First-principles data

Crystal, Case, Method, Remark, Quadrupole coupling C_Q of ⁶⁷Zn [MHz], Field-gradient asymmetry η
amorphous InGaZnO4, "Zn atom (neighbours O at 2.08, 2.13, 2.15 and 2.15 Å; H at 1.58 Å; nearest metal Zn at 2.73 Å; 1.58 Å from the defect) at an O vacancy holding one H (charge -1; as H on metal; the missing O was bonded to 1 In and 3 Zn; nearest metals In at 1.4 Å, Zn at 2.2 Å, Zn at 2.4 Å, Zn at 3.0 Å and In at 3.2 Å)", HSE06 on r²SCAN geometries, "such values missed their lab check; a learned potential made the glass; metals trap two of the electrons, and in HSE06 such forms are almost never as stable as charge +1; includes a lasting rearrangement of the glass", -24.6, 0.77